PET-OMat-S (machine-learned potential) gives In5GaP4Sb2 [Cm, No. 8] (-1.6% biaxial strain in the (001) plane) an elastic strain energy of 3.917 meV atom⁻¹ and a direction-averaged in-plane stress σip (positive for tension) of -1.425 GPa.

EAM (force field) gives Ag9Cu [C2/m, No. 12] (-1% uniaxial strain along [001]) an elastic strain energy of 0.447 meV atom⁻¹ and a uniaxial stress (+ tensile, − compressive) of -0.887 GPa.

vdW-DF2 predicts that Sn4Ge5Si5 [R3m, No. 160] (-1% biaxial strain in the (0001) plane) has an elastic strain energy of 2.088 meV atom⁻¹ and a direction-averaged in-plane stress σip (positive for tension) of -1.127 GPa.

r²SCAN gives Pd2TeSeS2 [P1, No. 1] (-0.5% biaxial strain in the (001) plane) an elastic strain energy of 0.478 meV atom⁻¹ and a direction-averaged in-plane stress σip (positive for tension) of -0.698 GPa.

r²SCAN predicts that Mg2ZnAs2 [Ibam, No. 72] (+3% uniaxial strain along [001]) has an elastic strain energy of 2.116 meV atom⁻¹ and a uniaxial stress (+ tensile, − compressive) of 1.085 GPa.

rSCAN predicts that AgF2H [R-3m, No. 166] (+1% biaxial strain in the (0001) plane) has an elastic strain energy of 0.046 meV atom⁻¹ and a direction-averaged in-plane stress σip (positive for tension) of 0.166 GPa.

MACE-MPA-0 (machine-learned potential) predicts that PtPd2Al [Fmmm, No. 69] (+1% uniaxial strain along [100]) has an elastic strain energy of 0.336 meV atom⁻¹ and a uniaxial stress (+ tensile, − compressive) of 0.701 GPa.

r²SCAN gives SrBiO3 [P21/c] (+2.25% shear strain between [100] and [010]) an elastic strain energy of 1.566 meV atom⁻¹ and a shearing stress of 1.438 GPa.

PET-MAD-S 1.6 (machine-learned potential) gives ordered Ga0.75Al0.25N [P3m1, No. 156] (-1.6% uniaxial strain along [0001]) an elastic strain energy of 2.966 meV atom⁻¹ and a uniaxial stress (+ tensile, − compressive) of -5.398 GPa.

PET-OMAD-S (machine-learned potential) gives platinum(II) sulfide (PtS) [P4_2/mmc, No. 131] (+0.75% biaxial strain in the (001) plane) an elastic strain energy of 0.850 meV atom⁻¹ and a direction-averaged in-plane stress σip (positive for tension) of 0.974 GPa.

PET-OMat-S (machine-learned potential) gives Ga3AlPAs3 [Pmm2, No. 25] (-3% uniaxial strain along [100]) an elastic strain energy of 7.353 meV atom⁻¹ and a uniaxial stress (+ tensile, − compressive) of -3.485 GPa.

PET-OMAD-S (machine-learned potential) gives MnP-type rhodium monoarsenide (-0.8% uniaxial strain along [001]) an elastic strain energy of 0.432 meV atom⁻¹ and a uniaxial stress (+ tensile, − compressive) of -1.107 GPa.

SevenNet-l3i5 (machine-learned potential) predicts that MoRu2Ni [P4/mmm, No. 123] (+1.6% uniaxial strain along [100]) has an elastic strain energy of 2.111 meV atom⁻¹ and a uniaxial stress (+ tensile, − compressive) of 3.123 GPa.

GGA-PBEsol predicts that TlGaF6 [R-3, No. 148] (+1.5% biaxial strain in the (0001) plane) has an elastic strain energy of 0.353 meV atom⁻¹ and a direction-averaged in-plane stress σip (positive for tension) of 0.378 GPa.

r²SCAN predicts that AgCu2In5 [Cm, No. 8] (-2.4% biaxial strain in the (001) plane) (remark: doubtful) has an elastic strain energy of 4.559 meV atom⁻¹.

EAM (force field) gives TiPt8 [I4/mmm, No. 139] (+1% uniaxial strain along [001], other dimensions held) an elastic strain energy of 1.459 meV atom⁻¹ and a uniaxial stress (+ tensile, − compressive) of 2.962 GPa.

rigid-ion Morse (force field) predicts that BaSiO3 [P212121] (-2.4% biaxial strain in the (100) plane) has an elastic strain energy of 5.072 meV atom⁻¹ and a direction-averaged in-plane stress σip (positive for tension) of -2.139 GPa.

MACE-MPA-0 (machine-learned potential) predicts that silver lanthanum tungstate (LaAgW2O8) [I-4, No. 82] (+1.5% uniaxial strain along [110]) has an elastic strain energy of 0.277 meV atom⁻¹ and a uniaxial stress (+ tensile, − compressive) of 0.236 GPa.

PET-OMAD-S (machine-learned potential) gives beta-brass (CuZn) [Pm-3m] (+1.5% biaxial strain in the (111) plane, other dimensions held) an elastic strain energy of 5.038 meV atom⁻¹ and a direction-averaged in-plane stress σip (positive for tension) of 4.200 GPa.

rev-vdW-DF2 gives WInOBr4 [C2/m] (-3% biaxial strain in the (100) plane) (remark: doubtful) an elastic strain energy of 23.80 meV atom⁻¹.

MACE-MPA-0 (machine-learned potential) gives RhNiZnGa [F-43m, No. 216] (+2.4% biaxial strain in the (110) plane) an elastic strain energy of 10.95 meV atom⁻¹ and a direction-averaged in-plane stress σip (positive for tension) of 5.234 GPa.

BEEF-vdW predicts that Bi2CN2O2 [P-3m1] (+2.4% biaxial strain in the (10-10) plane) has an elastic strain energy of 7.434 meV atom⁻¹ and a direction-averaged in-plane stress σip (positive for tension) of 3.123 GPa.

PET-OMat-S (machine-learned potential) predicts that B2 AgSc [Pm-3m] (+1% biaxial strain in the (001) plane) has an elastic strain energy of 0.619 meV atom⁻¹ and a direction-averaged in-plane stress σip (positive for tension) of 0.503 GPa.

MACE-MPA-0 (machine-learned potential) gives Y4SnTe4 [C2/m] (+1.5% biaxial strain in the (100) plane, other dimensions held) an elastic strain energy of 3.661 meV atom⁻¹ and a direction-averaged in-plane stress σip (positive for tension) of 1.143 GPa.